Calculated properties

| Compound | Symmetry | Case | Functional | Remark | Result |
|---|---|---|---|---|---|
| hexagonal aluminium nitride | P6$_3$mc | wurtzite phase, strained uniaxially along the (11$\bar{2}$0) normal, zero transverse strain | r²SCAN | past the first instability in r2SCAN | stiffness of the softest long-wavelength acoustic wave (at 24% tensile strain) -7.6 GPa |
| HfO2 | P21/c | baddeleyite structure, axes a < b < c, β = 100°, in tension along [101], other stresses relaxed | r²SCAN | - | stiffness of the softest long-wavelength acoustic wave (at 5% tensile strain) 35.4 GPa |
| SiC | P63mc | 4H polytype, in shear on (10-10) along [0001], other stresses relaxed | r²SCAN | - | stiffness of the softest long-wavelength acoustic wave (at 28% shear strain) 7.4 GPa |
| hexagonal trisilicon tetranitride | P6$_3$/m | structure type β-Si$_3$N$_4$, shear loading on (01$\bar{1}$0) parallel to [2$\bar{1}$$\bar{1}$0], other σ$_{ij}$ = 0 | r²SCAN | - | stiffness of the softest long-wavelength acoustic wave (at 19.2% shear strain) 34.0 GPa |
| cubic ruthenium monoaluminide | Pm$\bar{3}$m | shear plane (110), shear direction [001], isotropic tension held at 2 GPa, remaining stresses relaxed, with the hydrostatically expanded crystal as the stress and strain reference | r²SCAN | run without spin, though a magnetic state lies lower at the highest stress; past the first instability in r2SCAN | stiffness of the softest long-wavelength acoustic wave (at 21% shear strain) 13.7 GPa |
| cubic titanium(III) nitride | Fm$\bar{3}$m | isotropic in-plane tensile strain, (111) orientation, out-of-plane lattice spacing optimized | r²SCAN | past the first instability in r2SCAN | stiffness of the softest long-wavelength acoustic wave (at 10% biaxial strain) 70.1 GPa; stiffness of the softest long-wavelength acoustic wave (at 16% biaxial strain) -4.6 GPa |
| cubic copper | Fm$\bar{3}$m | stretched along [210], otherwise unconstrained | r²SCAN | - | stiffness of the softest long-wavelength acoustic wave (at 7.5% tensile strain) 3.8 GPa |
| hexagonal elemental ruthenium | P6$_3$/mmc | isotropic in-plane tensile strain, (0001) orientation, out-of-plane lattice spacing optimized | r²SCAN | - | stiffness of the softest long-wavelength acoustic wave (at 10% biaxial strain) 42.7 GPa |
| cubic molybdenum | Im$\bar{3}$m | under (112)[11$\bar{1}$] shear, all other stress components relaxed | r²SCAN | past the first instability in r2SCAN | stiffness of the softest long-wavelength acoustic wave (at 28% shear strain) 26.6 GPa; stiffness of the softest long-wavelength acoustic wave (at 31.5% shear strain) 6.9 GPa |
| C | P63/mmc | graphitic structure, in tension along [0001], other stresses relaxed | r2SCAN+rVV10 | - | stiffness of the softest long-wavelength acoustic wave (at 12.5% tensile strain) -1.0 GPa |
| Ir | Fm-3m | under a constant hydrostatic tension of 2 GPa, in tension along [111], other stresses relaxed, stress and strain counted from the hydrostatic state | r²SCAN | - | stiffness of the softest long-wavelength acoustic wave (at 5% tensile strain) 139.8 GPa |